r²SCAN gives BaRu$_4$B$_4$ [P4$_2$/n] a mean Bader basin volume (Ba) of 21.4 Å³, a mean Bader basin volume (Ru) of 15.3 Å³ and a mean Bader basin volume (B) of 8.8 Å³. r²SCAN predicts that CsMnTiS$_3$ [P$\bar{1}$] has a mean Bader basin volume (Cs) of 35.7 Å³, a mean Bader basin volume (Mn) of 12.1 Å³, a mean Bader basin volume (Ti) of 10.2 Å³ and a mean Bader basin volume (S) of 28.9 Å³. r2SCAN+rVV10 gives CsGaS$_3$ [P2$_1$/c] a mean Bader basin volume (Cs) of 38.3 Å³, a mean Bader basin volume (Ga) of 11.8 Å³ and a mean Bader basin volume (S) of 30.4 Å³. r²SCAN gives LaHfIr [P4/nmm] a mean Bader basin volume (La) of 25.0 Å³, a mean Bader basin volume (Hf) of 15.2 Å³ and a mean Bader basin volume (Ir) of 33.2 Å³. r²SCAN predicts that Tm8CoIn3 [P63mc] has a mean Bader basin volume (Tm) of 19.8 Å³, a mean Bader basin volume (Co) of 31.0 Å³ and a mean Bader basin volume (In) of 39.4 Å³. r2SCAN+U gives AlMoO(PO4)2 [P4/ncc] a mean Bader basin volume (Al) of 3.5 Å³, a mean Bader basin volume (Mo) of 10.4 Å³, a mean Bader basin volume (P) of 2.7 Å³ and a mean Bader basin volume (O) of 16.7 Å³. r2SCAN+U+rVV10 gives C20H28MnNa2O26 [C2/m] a mean Bader basin volume (Na) of 8.7 Å³, a mean Bader basin volume (Mn) of 10.2 Å³, a mean Bader basin volume (H) of 2.2 Å³, a mean Bader basin volume (C) of 7.7 Å³ and a mean Bader basin volume (O) of 17.7 Å³. r²SCAN gives Ti5RhPt4 [P4/mmm] a mean Bader basin volume (Ti) of 9.8 Å³, a mean Bader basin volume (Rh) of 19.2 Å³ and a mean Bader basin volume (Pt) of 21.1 Å³. r²SCAN predicts that Ta$_3$GeC$_2$ [P6$_3$/mmc] has a mean Bader basin volume (Ta) of 12.3 Å³, a mean Bader basin volume (Ge) of 19.0 Å³ and a mean Bader basin volume (C) of 11.2 Å³. r2SCAN+rVV10 gives UPa2K2Te6 [C2/m] a mean Bader basin volume (K) of 22.6 Å³, a mean Bader basin volume (Pa) of 23.9 Å³, a mean Bader basin volume (U) of 24.2 Å³ and a mean Bader basin volume (Te) of 49.4 Å³. r2SCAN+U+rVV10 gives Tl3VBr7 [C2] a mean Bader basin volume (Tl) of 30.2 Å³, a mean Bader basin volume (V) of 10.2 Å³ and a mean Bader basin volume (Br) of 34.2 Å³. r2SCAN+rVV10 predicts that C16H14ClNO [P21] has a mean Bader basin volume (C) of 10.0 Å³, a mean Bader basin volume (H) of 6.4 Å³, a mean Bader basin volume (O) of 13.2 Å³, a mean Bader basin volume (N) of 11.2 Å³ and a mean Bader basin volume (Cl) of 29.4 Å³. r2SCAN+rVV10 predicts that Rb$_2$ThPuSe$_4$ [P2/m] has a mean Bader basin volume (Rb) of 28.6 Å³, a mean Bader basin volume (Th) of 23.0 Å³, a mean Bader basin volume (Pu) of 23.3 Å³ and a mean Bader basin volume (Se) of 38.2 Å³. r²SCAN gives Sc$_8$Fe$_2$Ga [C2/m] a mean Bader basin volume (Sc) of 15.2 Å³, a mean Bader basin volume (Fe) of 35.9 Å³ and a mean Bader basin volume (Ga) of 39.9 Å³. r²SCAN gives LuYV$_2$O$_8$ [I$\bar{4}$m2] a mean Bader basin volume (Lu) of 11.5 Å³, a mean Bader basin volume (Y) of 11.9 Å³, a mean Bader basin volume (V) of 7.4 Å³ and a mean Bader basin volume (O) of 14.8 Å³. r2SCAN+rVV10 predicts that Cs$_2$Rb$_2$CdAs$_2$ [R$\bar{3}$m] has a mean Bader basin volume (Cs) of 43.9 Å³, a mean Bader basin volume (Rb) of 34.6 Å³, a mean Bader basin volume (Cd) of 39.9 Å³ and a mean Bader basin volume (As) of 51.7 Å³. r2SCAN+rVV10 predicts that PdSe$_4$S$_2$Br$_2$ [P$\bar{1}$] has a mean Bader basin volume (Pd) of 19.2 Å³, a mean Bader basin volume (Se) of 24.5 Å³, a mean Bader basin volume (S) of 26.7 Å³ and a mean Bader basin volume (Br) of 33.0 Å³. r2SCAN+U predicts that In$_2$GaNpCl$_6$ [R3] has a mean Bader basin volume (In) of 35.0 Å³, a mean Bader basin volume (Ga) of 25.1 Å³, a mean Bader basin volume (Np) of 21.6 Å³ and a mean Bader basin volume (Cl) of 34.5 Å³. r2SCAN+U gives Mn$_{13}$Cr$_3$O$_{32}$ [C2/m] a mean Bader basin volume (Mn) of 6.8 Å³, a mean Bader basin volume (Cr) of 6.9 Å³ and a mean Bader basin volume (O) of 13.2 Å³. r²SCAN gives CaLaCuS$_3$ [Pnma] a mean Bader basin volume (Ca) of 13.6 Å³, a mean Bader basin volume (La) of 20.6 Å³, a mean Bader basin volume (Cu) of 13.0 Å³ and a mean Bader basin volume (S) of 26.7 Å³. r2SCAN+rVV10 gives BiPt$_2$Te$_2$ [P6$_3$/mmc] a mean Bader basin volume (Bi) of 21.4 Å³, a mean Bader basin volume (Pt) of 21.9 Å³ and a mean Bader basin volume (Te) of 27.6 Å³. r²SCAN predicts that Y$_2$MnGe$_3$ [Pmm2] has a mean Bader basin volume (Y) of 16.6 Å³, a mean Bader basin volume (Mn) of 18.8 Å³ and a mean Bader basin volume (Ge) of 24.5 Å³. r²SCAN predicts that NbIr4Zn3 [P4/mmm] has a mean Bader basin volume (Nb) of 11.2 Å³, a mean Bader basin volume (Ir) of 18.2 Å³ and a mean Bader basin volume (Zn) of 9.8 Å³. r²SCAN predicts that Ca$_2$InGa [P4/mmm] has a mean Bader basin volume (Ca) of 15.2 Å³, a mean Bader basin volume (In) of 39.2 Å³ and a mean Bader basin volume (Ga) of 35.9 Å³. r²SCAN gives UPuN$_2$ [R$\bar{3}$m] a mean Bader basin volume (U) of 17.1 Å³, a mean Bader basin volume (Pu) of 18.7 Å³ and a mean Bader basin volume (N) of 12.0 Å³. r2SCAN+rVV10 predicts that Ca$_3$Th$_2$PuP$_6$ [C2/m] has a mean Bader basin volume (Ca) of 14.0 Å³, a mean Bader basin volume (Th) of 21.9 Å³, a mean Bader basin volume (Pu) of 20.3 Å³ and a mean Bader basin volume (P) of 32.2 Å³. r2SCAN+rVV10 gives SrLa4Y3Se8 [R-3m] a mean Bader basin volume (Sr) of 17.7 Å³, a mean Bader basin volume (La) of 23.8 Å³, a mean Bader basin volume (Y) of 16.3 Å³ and a mean Bader basin volume (Se) of 32.7 Å³. r2SCAN+rVV10 predicts that NaI·2H$_2$O [P$\bar{1}$] has a mean Bader basin volume (Na) of 8.9 Å³, a mean Bader basin volume (O) of 20.1 Å³, a mean Bader basin volume (H) of 2.7 Å³ and a mean Bader basin volume (I) of 55.0 Å³. r2SCAN+U+rVV10 predicts that TlHgCoCl$_5$ [C2/c] has a mean Bader basin volume (Tl) of 30.8 Å³, a mean Bader basin volume (Hg) of 20.4 Å³, a mean Bader basin volume (Co) of 13.0 Å³ and a mean Bader basin volume (Cl) of 30.5 Å³. r²SCAN gives MgHfCoPt [F$\bar{4}$3m] a mean Bader basin volume (Mg) of 5.2 Å³, a mean Bader basin volume (Hf) of 13.3 Å³, a mean Bader basin volume (Co) of 17.5 Å³ and a mean Bader basin volume (Pt) of 27.8 Å³. r²SCAN predicts that Mg2Cu3In [P63/mmc] has a mean Bader basin volume (Mg) of 6.5 Å³, a mean Bader basin volume (Cu) of 19.3 Å³ and a mean Bader basin volume (In) of 24.9 Å³. r²SCAN gives SrGaSn [P$\bar{6}$m2] a mean Bader basin volume (Sr) of 21.4 Å³, a mean Bader basin volume (Ga) of 28.2 Å³ and a mean Bader basin volume (Sn) of 36.3 Å³.